Relaxed structures from a DFT study of Ge on In's site at the In core of the perfect 60° dislocation in InP (F-43m)

They can include metastable forms and reference structures, such as a clean host or a free molecule. Learned potentials proposed many of the starting structures, and made any amorphous part.

The defect in the dipole's cell (GeIn287P288, charge -1), relaxed in r2SCAN:
576
Lattice="19.6787 -20.5315 -0.9592 23.5939 20.5315 0.4259 0 0 16.707" pbc="T T T"
P 25.734 -0.465 -0.308
P 23.934 -3.842 -0.058
In 19.052 -2.972 -0.064
In 26.345 -2.974 -0.053
P 16.711 -3.88 0.04
P 21.712 -7.252 0.125
P 29.094 -7.168 0.138
In 24.118 -6.399 0.093
P 31.587 -3.538 0.084
P 21.512 -17.527 0.208
In 23.969 -16.651 0.202
P 24.136 -14.082 0.223
In 26.581 -13.245 0.23
P 26.643 -10.657 0.192
In 21.775 -9.812 0.2
In 29.077 -9.782 0.219
In 16.905 -6.419 0.207
In 31.519 -6.188 0.193
P 11.419 -0.629 0.239
In 16.791 -16.684 0.265
P 16.943 -14.129 0.335
In 19.336 -13.24 0.261
P 19.376 -10.683 0.26
In 14.615 -9.854 0.396
P 14.549 -7.323 0.408
In 34.222 -2.86 0.373
P 12.237 -10.722 0.535
In 12.062 -3.083 0.451
In 9.825 -6.616 0.641
P 42.139 -0.46 0.581
P 35.015 -0.405 0.609
In 37.462 0.42 0.59
P 7.41 -7.33 0.768
P 9.803 -4.127 0.8
P 37.993 2.945 0.761
In 5.356 -2.929 0.929
In 33.429 4.049 0.932
In 35.839 7.29 0.886
P 33.42 6.559 1
P 6.04 -0.442 1.138
In 1.316 0.471 1.104
Ge 31.426 0.892 1.065
In 31.014 10.684 1.113
In 8.573 0.389 1.163
P 9.211 2.905 1.194
P 31.049 3.208 1.203
In 28.651 7.365 1.221
P 28.613 9.889 1.23
In 11.793 3.615 1.281
P 11.771 6.263 1.258
P 26.303 6.43 1.33
In 14.186 7.219 1.325
P 14.205 9.835 1.259
P 21.484 9.817 1.347
In 16.643 10.68 1.326
In 23.882 10.697 1.318
P 16.724 13.262 1.32
P 23.949 13.255 1.345
In 26.343 14.158 1.301
In 26.452 3.883 1.385
P 19.113 6.392 1.391
In 21.518 7.255 1.384
In 19.169 14.101 1.361
P 19.397 16.663 1.42
P 26.543 16.707 1.391
In 21.854 17.553 1.431
P 14.922 -0.552 1.47
P 16.855 2.959 1.451
P 24.105 2.968 1.499
In 19.263 3.827 1.487
In 17.264 0.407 1.638
P 22.158 -0.457 1.741
In 24.523 0.434 1.748
P 29.474 -0.232 1.762
P 20.283 -3.846 2.044
In 22.666 -2.983 2.005
P 27.716 -3.729 2.067
In 15.501 -3.003 2.11
In 30.155 -2.757 2.094
P 25.393 -7.213 2.191
In 20.486 -6.398 2.206
In 27.817 -6.32 2.204
P 17.926 -17.568 2.344
In 20.344 -16.655 2.301
P 20.52 -14.095 2.343
In 22.938 -13.22 2.311
P 22.997 -10.652 2.289
P 30.276 -10.711 2.318
In 25.419 -9.792 2.272
P 18.107 -7.277 2.295
P 32.728 -7.146 2.3
In 15.78 -13.25 2.43
In 18.18 -9.826 2.352
In 35.2 -6.37 2.442
P 15.799 -10.707 2.472
In 13.36 -6.481 2.509
P 13.221 -3.96 2.518
P 35.381 -3.798 2.485
In 11.045 -9.914 2.64
In 37.895 -2.986 2.55
In 33.695 0.695 2.561
P 11.014 -7.404 2.711
P 38.55 -0.482 2.682
In 40.999 0.434 2.672
In 36.886 3.886 2.848
In 6.285 -6.439 2.875
In 8.775 -3.172 2.917
P 6.374 -3.904 2.998
P 34.493 3.105 2.997
P 36.988 6.422 2.957
In 32.246 7.365 3.114
P 2.449 -0.424 3.186
In 4.917 0.468 3.222
P 5.476 3 3.248
P 32.216 9.881 3.183
P 9.527 -0.73 3.283
In 7.986 3.804 3.277
In 29.904 4.043 3.296
P 8.102 6.391 3.282
P 29.855 6.561 3.294
In 10.567 7.199 3.332
In 27.441 10.736 3.329
In 13.002 10.762 3.33
In 13.558 0.262 3.434
P 13.137 2.846 3.392
P 15.449 6.376 3.43
In 25.11 7.284 3.421
P 17.861 9.814 3.42
P 25.065 9.836 3.402
In 20.281 10.671 3.436
P 20.363 13.236 3.446
P 27.479 13.273 3.379
In 22.779 14.117 3.442
P 27.617 3.044 3.508
In 15.553 3.787 3.508
P 22.73 6.401 3.479
In 17.874 7.238 3.47
P 23.009 16.673 3.51
In 25.429 17.594 3.491
P 20.515 2.971 3.596
In 22.897 3.846 3.572
P 18.541 -0.454 3.772
P 25.807 -0.434 3.85
In 20.914 0.428 3.793
In 28.139 0.552 3.791
P 23.946 -3.829 4.117
In 19.053 -2.971 4.112
In 26.358 -2.955 4.121
P 16.712 -3.879 4.217
P 21.717 -7.247 4.299
P 29.091 -7.167 4.31
In 24.124 -6.39 4.266
P 31.57 -3.538 4.252
P 21.51 -17.528 4.382
In 16.771 -16.686 4.431
In 23.968 -16.651 4.377
P 24.135 -14.082 4.398
In 19.331 -13.24 4.434
In 26.581 -13.245 4.404
P 19.376 -10.682 4.435
P 26.643 -10.657 4.367
In 21.776 -9.808 4.374
In 29.077 -9.782 4.39
In 16.906 -6.418 4.383
In 31.515 -6.191 4.358
P 11.422 -0.63 4.417
P 16.935 -14.129 4.508
In 14.619 -9.851 4.572
P 14.551 -7.32 4.584
In 12.063 -3.083 4.629
In 34.183 -2.838 4.55
P 12.241 -10.717 4.711
P 42.14 -0.464 4.744
P 34.806 -0.32 4.682
In 37.333 0.443 4.714
In 9.826 -6.616 4.819
P 7.411 -7.331 4.945
P 37.962 2.949 4.926
P 9.803 -4.127 4.977
In 5.357 -2.93 5.107
In 33.439 4.055 5.114
In 35.848 7.296 5.063
P 33.434 6.565 5.185
P 6.045 -0.444 5.313
In 8.575 0.389 5.34
In 1.315 0.47 5.274
In 31.017 10.683 5.29
P 9.212 2.905 5.37
P 31.078 3.216 5.36
P 11.771 6.263 5.433
In 28.656 7.365 5.391
P 14.205 9.836 5.433
P 28.615 9.889 5.406
In 11.794 3.615 5.457
P 26.304 6.439 5.514
In 14.186 7.22 5.5
P 21.485 9.816 5.525
In 16.643 10.681 5.5
In 23.883 10.695 5.497
P 16.726 13.263 5.49
P 23.951 13.252 5.523
In 19.172 14.099 5.536
In 26.345 14.155 5.481
P 14.922 -0.552 5.648
P 16.856 2.959 5.629
In 26.436 3.895 5.591
P 19.114 6.392 5.569
In 21.518 7.254 5.565
P 19.4 16.659 5.591
P 26.545 16.704 5.568
In 21.856 17.548 5.603
P 24.099 2.967 5.679
In 19.265 3.827 5.665
In 17.264 0.408 5.817
P 22.176 -0.453 5.91
P 29.306 -0.41 5.934
In 24.546 0.436 5.901
P 20.287 -3.843 6.219
P 27.683 -3.79 6.247
In 22.67 -2.98 6.18
In 15.501 -3.003 6.287
In 30.128 -2.878 6.293
In 31.394 0.877 6.253
In 25.41 -9.808 6.448
P 25.375 -7.234 6.367
In 20.49 -6.394 6.382
In 27.797 -6.365 6.384
P 17.913 -17.567 6.509
In 20.336 -16.658 6.47
P 20.514 -14.098 6.517
In 22.932 -13.227 6.486
P 22.988 -10.66 6.464
P 30.276 -10.71 6.491
In 18.186 -9.82 6.528
P 18.111 -7.272 6.471
P 32.728 -7.143 6.471
In 15.796 -13.237 6.61
P 15.805 -10.697 6.649
In 35.2 -6.365 6.606
P 35.388 -3.785 6.634
In 13.361 -6.481 6.686
P 13.222 -3.96 6.695
In 37.904 -2.977 6.718
In 11.048 -9.913 6.817
P 38.509 -0.461 6.787
In 40.977 0.436 6.813
P 11.015 -7.403 6.889
In 34.037 0.674 6.948
In 36.931 3.915 7.039
In 6.286 -6.442 7.053
In 8.775 -3.174 7.094
P 37.005 6.445 7.138
P 6.373 -3.906 7.176
P 34.543 3.158 7.189
In 32.257 7.368 7.296
P 2.455 -0.424 7.353
In 4.921 0.469 7.395
P 5.477 3.001 7.422
P 32.218 9.883 7.362
P 9.525 -0.731 7.461
In 7.987 3.805 7.452
In 29.911 4.07 7.454
P 8.102 6.391 7.456
P 29.859 6.577 7.473
In 10.567 7.2 7.507
In 27.446 10.727 7.512
In 13.003 10.763 7.504
In 13.556 0.261 7.61
P 13.135 2.845 7.568
P 15.448 6.375 7.606
In 17.872 7.237 7.646
In 25.112 7.288 7.607
P 17.86 9.812 7.593
P 25.065 9.838 7.583
In 20.28 10.67 7.612
P 20.363 13.234 7.621
P 27.48 13.266 7.559
In 22.779 14.117 7.617
P 27.64 3.019 7.679
In 15.552 3.787 7.684
P 22.733 6.399 7.659
P 23.01 16.672 7.683
In 25.43 17.594 7.665
P 20.516 2.971 7.775
In 22.898 3.844 7.757
P 18.55 -0.451 7.947
P 25.76 -0.464 8.037
In 20.927 0.428 7.966
In 28.079 0.507 7.993
P 23.937 -3.84 8.295
In 19.055 -2.97 8.288
In 26.351 -2.981 8.304
In 24.118 -6.399 8.445
P 16.713 -3.877 8.393
P 31.58 -3.558 8.443
In 23.967 -16.652 8.55
P 26.641 -10.662 8.544
P 21.712 -7.25 8.477
P 29.091 -7.179 8.489
In 31.519 -6.211 8.541
P 21.509 -17.526 8.551
In 16.795 -16.68 8.615
P 24.134 -14.084 8.573
In 19.338 -13.238 8.613
In 26.58 -13.249 8.58
P 19.377 -10.681 8.613
In 21.775 -9.811 8.552
In 29.077 -9.791 8.569
In 16.907 -6.416 8.56
P 11.42 -0.631 8.594
P 16.944 -14.124 8.688
In 14.62 -9.85 8.75
In 34.216 -2.889 8.73
P 14.552 -7.319 8.761
In 12.062 -3.085 8.806
P 12.242 -10.715 8.89
P 42.142 -0.458 8.885
In 37.493 0.435 8.928
In 9.825 -6.618 8.996
P 35.034 -0.42 8.971
P 7.41 -7.335 9.123
P 37.992 2.961 9.116
P 9.803 -4.129 9.154
In 35.85 7.298 9.245
In 5.356 -2.929 9.282
In 33.44 4.051 9.314
In 1.318 0.472 9.434
P 33.436 6.562 9.368
P 6.04 -0.442 9.491
In 8.572 0.389 9.517
P 9.21 2.905 9.546
P 31.078 3.198 9.527
In 31.016 10.678 9.47
In 11.793 3.615 9.633
P 11.77 6.263 9.609
In 28.663 7.344 9.587
P 14.204 9.835 9.608
P 28.618 9.873 9.589
P 19.112 6.392 9.745
P 26.309 6.424 9.691
In 14.185 7.219 9.676
In 21.516 7.255 9.741
P 21.482 9.817 9.702
In 16.642 10.68 9.672
In 23.88 10.698 9.675
P 16.724 13.262 9.656
P 23.948 13.256 9.701
In 19.17 14.102 9.707
In 26.342 14.158 9.656
P 26.543 16.708 9.744
P 14.923 -0.553 9.824
P 16.854 2.959 9.805
In 19.262 3.827 9.842
In 26.462 3.877 9.771
P 19.402 16.664 9.759
In 21.859 17.554 9.776
P 24.114 2.964 9.857
In 17.264 0.407 9.991
P 22.172 -0.455 10.093
P 29.328 -0.409 10.117
In 24.542 0.431 10.101
P 20.284 -3.844 10.397
P 27.683 -3.795 10.428
In 22.667 -2.983 10.359
In 31.458 0.837 10.379
P 25.375 -7.237 10.545
In 15.501 -3.003 10.463
In 30.128 -2.882 10.476
In 20.355 -16.653 10.649
P 22.99 -10.66 10.642
In 25.412 -9.81 10.626
P 18.109 -7.273 10.649
In 20.487 -6.395 10.56
In 27.798 -6.37 10.562
P 17.94 -17.561 10.691
P 20.522 -14.095 10.695
In 22.938 -13.226 10.663
P 30.274 -10.717 10.671
In 18.185 -9.821 10.706
P 32.728 -7.157 10.654
In 15.797 -13.237 10.789
P 15.805 -10.697 10.827
In 35.205 -6.396 10.786
P 35.404 -3.826 10.817
In 13.36 -6.482 10.864
P 13.222 -3.961 10.872
In 37.916 -2.991 10.897
In 11.046 -9.915 10.996
P 38.634 -0.496 10.98
In 41.062 0.437 10.995
P 11.014 -7.406 11.066
In 34.095 0.66 11.115
In 6.284 -6.439 11.228
In 36.931 3.915 11.224
In 8.774 -3.173 11.271
P 37.006 6.444 11.319
P 6.372 -3.903 11.352
P 34.545 3.152 11.383
P 2.44 -0.418 11.529
In 32.254 7.359 11.48
P 32.217 9.876 11.541
P 9.525 -0.73 11.637
In 4.911 0.469 11.571
P 5.473 3 11.598
In 7.984 3.802 11.629
P 8.1 6.388 11.634
P 13.134 2.846 11.745
In 29.954 4.007 11.688
P 29.87 6.529 11.659
In 10.565 7.194 11.685
In 27.441 10.733 11.681
In 13.002 10.753 11.683
P 27.478 13.271 11.733
In 13.556 0.262 11.786
P 15.447 6.376 11.783
P 22.731 6.399 11.833
In 17.871 7.24 11.822
In 25.112 7.281 11.78
P 17.857 9.816 11.77
P 25.064 9.834 11.757
In 20.278 10.674 11.788
P 20.359 13.24 11.797
In 22.775 14.123 11.794
In 25.428 17.599 11.842
P 20.516 2.971 11.949
P 27.655 3.005 11.864
In 15.551 3.788 11.861
In 22.899 3.843 11.929
P 23.006 16.68 11.86
P 18.543 -0.454 12.123
In 20.917 0.427 12.143
P 25.79 -0.457 12.221
In 28.128 0.499 12.204
P 23.937 -3.839 12.472
In 19.052 -2.972 12.466
In 26.35 -2.98 12.485
In 24.118 -6.399 12.622
P 16.711 -3.88 12.57
P 31.583 -3.56 12.62
P 21.514 -17.525 12.735
In 23.971 -16.652 12.731
P 26.642 -10.663 12.722
In 21.776 -9.81 12.729
In 29.077 -9.793 12.747
P 21.712 -7.25 12.654
P 29.091 -7.181 12.668
In 16.905 -6.419 12.737
In 31.519 -6.21 12.72
In 16.808 -16.677 12.792
P 24.135 -14.084 12.752
In 19.342 -13.237 12.79
In 26.581 -13.25 12.759
P 19.378 -10.68 12.79
P 11.42 -0.629 12.771
P 16.95 -14.123 12.864
In 14.615 -9.855 12.927
P 14.549 -7.323 12.938
In 34.225 -2.909 12.9
In 12.062 -3.083 12.982
P 12.238 -10.725 13.067
P 35.165 -0.482 13.066
P 42.151 -0.459 13.098
In 37.58 0.431 13.081
In 9.825 -6.617 13.172
P 7.409 -7.33 13.298
P 9.803 -4.128 13.33
P 38.01 2.962 13.291
In 35.839 7.285 13.424
In 5.354 -2.928 13.46
In 33.404 4.016 13.512
P 33.429 6.536 13.547
In 1.324 0.472 13.629
In 31.013 10.684 13.642
P 6.035 -0.44 13.667
In 8.569 0.389 13.693
P 9.209 2.905 13.724
In 28.656 7.354 13.743
P 31.083 3.077 13.766
In 11.791 3.614 13.811
P 11.769 6.262 13.788
P 14.204 9.834 13.789
P 28.614 9.881 13.755
In 23.88 10.7 13.848
P 16.724 13.257 13.845
In 26.341 14.16 13.832
In 26.461 3.87 13.947
P 19.111 6.394 13.921
P 26.307 6.42 13.862
In 14.184 7.218 13.855
In 21.516 7.256 13.916
P 21.481 9.819 13.877
In 16.643 10.676 13.854
P 23.946 13.258 13.875
In 19.169 14.099 13.89
P 19.404 16.661 13.946
P 26.54 16.71 13.921
P 14.922 -0.552 14.001
P 16.855 2.959 13.981
P 24.109 2.965 14.029
In 19.263 3.828 14.017
In 21.859 17.555 13.957
In 17.263 0.407 14.168
P 22.165 -0.457 14.264
P 29.34 -0.412 14.335
In 24.533 0.431 14.265
In 22.666 -2.983 14.536
P 20.283 -3.845 14.574
P 27.679 -3.801 14.604
In 15.501 -3.003 14.64
In 30.122 -2.871 14.647
P 25.372 -7.24 14.722
In 20.487 -6.396 14.737
In 27.794 -6.371 14.738
In 20.35 -16.656 14.831
In 22.936 -13.227 14.841
P 22.989 -10.662 14.819
In 25.41 -9.812 14.803
P 18.109 -7.274 14.826
P 32.727 -7.148 14.836
P 17.934 -17.565 14.875
P 20.52 -14.097 14.874
P 30.274 -10.712 14.851
In 18.185 -9.821 14.883
In 31.495 0.736 14.874
In 15.797 -13.239 14.964
P 15.804 -10.699 15.003
In 13.361 -6.481 15.04
In 35.203 -6.386 14.972
P 13.222 -3.96 15.049
P 35.399 -3.814 15.009
In 37.91 -2.984 15.076
In 34.179 0.586 15.146
In 11.046 -9.913 15.17
P 11.015 -7.404 15.242
P 38.591 -0.484 15.205
In 41.03 0.434 15.198
In 6.284 -6.439 15.405
In 8.774 -3.173 15.447
In 36.928 3.908 15.397
P 6.372 -3.903 15.528
P 34.559 3.103 15.544
P 37.008 6.438 15.493
In 32.241 7.373 15.638
P 2.446 -0.42 15.718
P 32.215 9.888 15.713
P 9.524 -0.73 15.813
In 4.915 0.469 15.753
P 5.475 3.001 15.779
In 7.986 3.804 15.808
In 29.931 4.064 15.8
P 8.101 6.391 15.813
P 29.849 6.575 15.828
P 13.135 2.846 15.922
In 10.566 7.198 15.864
In 25.112 7.285 15.949
P 25.064 9.836 15.93
In 27.442 10.73 15.855
In 13.001 10.76 15.863
P 27.478 13.27 15.907
In 13.556 0.262 15.963
P 27.655 2.999 16.033
In 15.552 3.787 16.037
P 15.448 6.375 15.96
P 22.732 6.399 16.007
In 17.872 7.238 16
P 17.859 9.814 15.951
In 20.279 10.672 15.966
P 20.36 13.238 15.977
In 22.776 14.121 15.972
P 23.005 16.678 16.042
In 25.427 17.598 16.022
P 20.514 2.971 16.125
In 22.897 3.843 16.103
P 18.544 -0.454 16.3
In 20.92 0.427 16.319
In 28.069 0.468 16.369
